Calculated properties

* amorphous mixed oxide of indium, gallium and zinc in the atomic proportions 1:2:1, O atom (bonded to 1 In, 2 Ga and 1 Zn; 2.51 Å from the defect) at interstitial H (charge -1; as H on metal; nearest metals Ga at 1.6 Å, In at 2.1 Å, Zn at 2.9 Å, Zn at 3.4 Å and Zn at 3.4 Å): r²SCAN (remark: such values missed their lab check; a learned potential made the glass; usually not the lowest form at this charge; includes a lasting rearrangement of the glass) quadrupole coupling C_Q of ¹⁷O -1.50 MHz, field-gradient asymmetry η 0.88
* amorphous In-Ga oxide (In:Ga = 1:1), Ga atom (with a share of the trapped electrons; neighbours O at 1.82, 1.99, 2.01 and 2.09 Å; nearest metal Ga at 2.40 Å; 2.59 Å from the defect) at interstitial H (charge -1; as a hydroxyl; nearest metals Ga at 2.6 Å, In at 2.6 Å, In at 2.6 Å, Ga at 3.1 Å and In at 3.2 Å): LAK ΔSCF on r2SCAN geometries (remark: not checked against measurements; a learned potential made the glass; it may ionize in a larger cell; metals trap two of the electrons, and in HSE06 such forms are almost never as stable as charge +1; includes a lasting rearrangement of the glass; without the cell's charged background, about 0.2 eV higher per unit of positive charge) core-level Ga 2p binding-energy shift (relative to its element's mean in the defect-free film) -0.89 eV
* gaseous AlMe(OSiMe3), name: methyl(trimethylsiloxo)aluminium: G0W0@ωB97X-D3(BJ)//ωB97X-D3(BJ) (remark: not checked against measurements) binding energy of occupied level 7 (counted from the highest, with levels of like energy grouped) 13.5 eV, binding energy of occupied level 8 (counted from the highest, with levels of like energy grouped) 13.9 eV, binding energy of occupied level 9 (counted from the highest, with levels of like energy grouped) 14.3 eV, binding energy of occupied level 10 (counted from the highest, with levels of like energy grouped) 14.6 eV, binding energy of occupied level 11 (counted from the highest, with levels of like energy grouped) 16.9 eV, binding energy of occupied level 12 (counted from the highest, with levels of like energy grouped) 22.0 eV
* carbon (Fd$\bar{3}$m, #227), Se substitutional ($\mathrm{Se_{C}}$), net spin 1 μB at charge -1 and 0 μB at charge -2, in a metastable form at charge -1: HSE06 + one-dimensional multiphonon theory (remark: such values missed their lab check badly, and real capture can be far faster) direct multiphonon capture cross-section at 300 K (electron capture at charge -1) 9.5e-19 cm², direct multiphonon capture cross-section at 150 K (electron capture at charge -1) 3e-20 cm², direct multiphonon capture cross-section at 450 K (electron capture at charge -1) 5.2e-18 cm², direct multiphonon capture coefficient at 300 K (electron capture at charge -1) 1.6e-11 cm³/s, activation energy of the capture cross-section near 300 K (electron capture at charge -1) 0.12 eV
* surface reaction BHN(C(CH$_{3}$)(NCH$_{3}$))(CH$_{3}$)(ads) → Me-amd(ads) + BH(ads) on Ru(10$\bar{1}$1), Me-amd: N,N'-dimethylacetamidinate: harmonic transition-state theory on optB88-vdW//rev-vdW-DF2 (remark: the same calculation in rev-vdW-DF2 missed its lab check on barriers) log10 of the forward rate constant in s⁻¹ (200 °C) 3.7, log10 of the forward rate constant in s⁻¹ (300 °C) 5.6, log10 of the forward rate constant in s⁻¹ (400 °C) 6.9, log10 of the backward rate constant in s⁻¹ (300 °C, per site at unit coverages) 3.9
* O atom migration along the coincidence-matched Ir(111)/TiN(111) heterointerface with Ti-terminated TiN, matched at 16:13 surface cells, rotated by 13.9°, TiN strained by 0.8% and 0.8%: r²SCAN (remark: this method missed its lab check; an idealized interface) migration barrier of the interstitial O (along [-101]) 1.67 eV, migration barrier of the interstitial O (along [1-21]) 1.67 eV
* Pd2Si (P-62m), Mo on Si's site, the lowest of the inequivalent sites: RPBE on r2SCAN geometries (remark: not checked against measurements) solution energy (against bulk Mo and bulk Si) 3.27 eV
* sinoite (disilicon dinitride oxide), defect pair of a B atom occupying a Si lattice site and a F atom occupying an O lattice site ($\mathrm{B_{Si}}$–$\mathrm{F_{O}}$), charge -1, spin 1/2, about C1 symmetry, nucleus: N with 3 Si at 1.69 to 1.79 Å, 1.79 Å from the atom with the most spin: HSE06 (remark: this charge is never the stable one) isotropic ¹⁴N hyperfine coupling a 10.2 MHz, axial ¹⁴N hyperfine coupling b (A∥ = a + 2b) 1.26 MHz, quadrupole coupling eQVzz/h of ¹⁴N -2.19 MHz, field-gradient asymmetry η 0.08, net spin on the atom (in its Voronoi cell) 0.027 electrons, net s spin on the atom (in its PAW sphere) 0.003 electrons
* aqueous Ta-O scission with HF as the etching species (TaO(OH)$_{2}$-OTaO(OH)$_{2}$ cluster for Ta$_{2}$O$_{5}$), 1 further explicit water, etchant at 1 mol/L, a path on which the metal first binds the new group: ωB97M-V/C-PCM//B3LYP-D4 (remark: this method missed its lab check; the metal has fewer neighbors than in many solids, so may react far more easily than its film; the metal may hold too few waters; ωB97M-V's barriers on metals are below measured ones; forms with a further bridge, which can be much lower, were left out) Gibbs energy barrier at 25 °C (largest rise from the reactants or any minimum reached first) 78.8 kJ/mol, log10 of the Eyring rate per bond in s⁻¹ (25 °C, 1 mol/L of etchant) -1.0
* a shorted capacitor of tetragonal (P4mm) BaTiO3 (001) between Cr(001) electrodes, 16 cation planes thick, ending in TiO2 below and BaO above, bcc Cr strained to fit the film, abrupt single-domain model, polarized away from the top interface, planes counted from the interface that the polarization points away from: r2SCAN+rVV10 (remark: not checked against measurements) out-of-plane polar cation-anion offset in cation plane 7 0.14 Å, out-of-plane polar cation-anion offset in cation plane 8 0.15 Å, out-of-plane polar cation-anion offset in cation plane 9 0.14 Å, out-of-plane polar cation-anion offset in cation plane 10 0.15 Å, out-of-plane polar cation-anion offset in cation plane 11 0.13 Å, out-of-plane polar cation-anion offset in cation plane 12 0.14 Å
* bare monoclinic HfO2(001), surface Hf atom (bonded to 6 O, and to Cl of the adsorbate; 1.1 Å below the adsorbate-free surface's top heavy atom) beside reacted AlCl3 (split into AlCl2 (on Hf and O) and Cl (on Hf)), coverage 0.95 per nm²: r2SCAN+rVV10 (remark: the surface is metastable, as it has a lower form; other products may be lower) shortest bond length Hf-O 1.97 Å, longest bond length Hf-O 2.37 Å, bond length Hf-Cl (to the adsorbate) 2.74 Å
* hydroxylated hexagonal-phase La$_{2}$O$_{3}$ (0001) (OH coverage = 10.0 nm⁻²), reaction O-ZrCl3* + H2O → O-ZrCl2(OH)* + HCl (co-reactant's ligand exchange; following O-H* + ZrCl4 → O-ZrCl3* + HCl; the grafted Zr is bonded to one O and two OH of the surface), 1.20 nm² cell: transition-state theory on RPBE//r2SCAN+rVV10 (remark: r2SCAN+rVV10 missed its lab check on barriers; the barrier may be largely the molecule's release from another site) log10 of the rate of crossing the barrier in s⁻¹ (from the gas at 1 Torr, per free site, 200 °C) -2.6, log10 of the rate of crossing the barrier in s⁻¹ (from the gas at 1 Torr, per free site, 300 °C) -1.6, log10 of the rate of crossing the barrier in s⁻¹ (from the gas at 1 Torr, per free site, 400 °C) -0.8, log10 of the rate constant of crossing the barrier in s⁻¹ (from the adsorbed state, 100 °C) 2.1, log10 of the rate constant of crossing the barrier in s⁻¹ (from the adsorbed state, 200 °C) 4.7, log10 of the rate constant of crossing the barrier in s⁻¹ (from the adsorbed state, 300 °C) 6.3
* wurtzite aluminum nitride (P6$_{3}$mc, #186), defect pair of a B atom occupying an Al lattice site and a Be atom occupying an Al lattice site ($\mathrm{B_{Al}}$–$\mathrm{Be_{Al}}$), in its lowest form at each charge: HSE06 (remark: not checked against measurements) relaxation volume (charge 0) -11.4 Å³, slope of the formation energy with tensile biaxial strain in the (001) plane (charge 0) 202 meV/%, slope of the formation energy with tensile strain under uniaxial stress along [100] (charge 0, minimum over orientations) 35 meV/%, slope of the formation energy with tensile strain under uniaxial stress along [100] (charge 0, maximum over orientations) 105 meV/%
* otherwise H-covered Ge(001)-2×1, reaction H* + Br* → HBr(g) (recombinative desorption) at neighbouring atoms of two dimers in one row (Ge-H and Sn-Br), 2.56 nm² cell: rev-vdW-DF2//r2SCAN+rVV10 (remark: r2SCAN+rVV10 missed its lab check on barriers; no saddle was found) activation barrier 1.90 eV, overall barrier (largest rise from any state to a later one, desorption included) 1.90 eV
* (101) face of α-cristobalite (SiO$_{2}$) bearing 4.9 single silanols (≡Si–OH) per square nanometre, reaction O-SiH2Me* + NH3 → O-SiHMe(NH2)* + H2 (co-reactant's ligand exchange; following O-H* + SiH3Me → O-SiH2Me* + H2; the grafted Si is bonded to one O of the surface), 1.63 nm² cell: r2SCAN+rVV10 highest occupied level of the slab (after the step, with any gaseous product gone, relative to vacuum) -7.13 eV, lowest unoccupied level of the slab (after the step, with any gaseous product gone, relative to vacuum) -1.14 eV, change in the cell's outward dipole (after the step, with any gaseous product gone, from the surface before the step) 0.30 e Å
* gas-phase dissociative electron attachment e⁻ + SbCl3(NHMe2) → SbCl2(NHMe2) + Cl⁻: r2SCAN-D4//ωB97X-D3(BJ) (remark: not checked against measurements) thermochemical threshold energy at 0 K -0.06 eV
* amorphous As2Se3, reaction As-As + HCl → As-Cl + H-As of one molecule with one As-As bond, at one 2.5 Å bond picked as typical, with the attacked As bonded to 2 Se and 1 As, and the leaving As to 2 Se and 1 As at angles of 89° and 101° to the bond: r2SCAN+rVV10 (remark: this method missed its lab check on reaction energies; a learned potential made the glass) free energy of reaction (each gas at 1 bar, 25 °C) 0.82 eV, free energy of reaction (each gas at 1 bar, 400 °C) 1.37 eV, free energy of reaction (each gas at 1 bar, 900 °C) 2.06 eV
* amorphous In-Zn-O with In:Zn = 5:1, O atom (of those within 4 Å) whose 1s level changes most at interstitial H (charge -1): LAK ΔSCF on r2SCAN geometries (remark: not checked against measurements; a learned potential made the glass; some sites aren't minima in HSE06; some sites include a lasting rearrangement of the glass; most sites probably have a lower form) scatter (1σ) of the core-level O 1s binding-energy shift (over 30 sites) 0.32 eV
* SiH adsorbed on Co/Si-terminated CoSi2(110): rev-vdW-DF2 (remark: this method missed its lab check) formation energy (against SiH4(g) and H2(g)) -0.84 eV
* the reaction CH3CHCH2* → CH2CHCH2* + H* on Al-terminated Ni2Al3(10-11): rev-vdW-DF2 C-H distance in the transition state (breaking bond) 1.73 Å, magnitude of the transition state's imaginary frequency (rigid slab) 649 cm-1, net Bader charge on the adsorbate in the transition state -1.43 e, zero-point correction to the forward barrier -0.15 eV
* gallium(III) nitride (P6$_{3}$mc, #186), substitutional Cu on the Ga site at a perfect basal ⟨a⟩ screw dislocation, Burgers vector 1/3⟨11-20⟩, line along ⟨11-20⟩, core structure: shuffle set, in the middle of a six-membered ring, one defect per 12.7 Å of line: dielectric-dependent r2SCAN hybrid on r2SCAN geometries (remark: the same calculation in r2SCAN missed its lab check in Si) binding energy to the dislocation (positive if they attract, charge -1) 1.20 eV
* amorphous In-Zn-O with In:Zn = 2:1, In atom (bonded to 5 O; 3.88 Å from the defect) at an O vacancy (charge 0; the missing O was bonded to 4 In; nearest metals In at 1.7 Å, In at 2.4 Å, In at 2.5 Å, In at 2.8 Å and Zn at 3.7 Å): LAK on r2SCAN geometries (remark: such values missed their lab check, which had only other elements; a learned potential made the glass; includes a lasting rearrangement of the glass; the sign means little, as η is near 1) quadrupole coupling C_Q of ¹¹⁵In 151 MHz
* pristine monoclinic ZrO$_{2}$($\bar{1}$11), C atom (bonded to 3 H and C; one of 6 alike) of intact adsorbed SiH2(NHtBu)2, coverage 0.75 per nm²: r2SCAN ΔSCF on r2SCAN+rVV10 geometries (remark: its lab check passed, but had no case like this) core-level C 1s binding energy (from the vacuum level of the adsorbate-free surface, calibrated to one measured line) 289.81 eV
* 4H-SiC (P63mc), Al on C's site, on the quasi-cubic site of C, net spin 2 μB at charge +3 and 1 μB at charge +2: HSE06 (remark: the spin is unsure; the same atoms are lower as another defect; such values missed their lab check) relaxation energy (charge +3, from the geometry of charge +2) 0.44 eV, Huang Rhys factor (charge +3, from the geometry of charge +2) 8.3, effective phonon energy (charge +3, along the +3/+2 configuration coordinate) 46 meV, relaxation energy (charge +2, from the geometry of charge +3) 0.46 eV, Huang Rhys factor (charge +2, from the geometry of charge +3) 8.3, effective phonon energy (charge +2, along the +3/+2 configuration coordinate) 50 meV